First-principles data

[r²SCAN ΔSCF] InGaZnO4 (P2/m), Sn on Ga's site, Ga and Zn ordered in rows, charge +1, atom: O with 1 Ga at 1.92 Å, 2 Zn at 2.04 Å and 1 Sn at 2.12 Å, 2.1 Å from the defect (remark: such values missed their lab check): O 1s binding energy shift with respect to the corresponding site in the pristine bulk = 0.93 eV, O 1s core-level shift with respect to the site-averaged pristine bulk value = 1.01 eV, initial-state contribution to the O 1s core-level shift relative to the same site in the perfect crystal = 1.01 eV, screening contribution to the O 1s binding-energy shift with respect to the corresponding site in the pristine crystal = -0.08 eV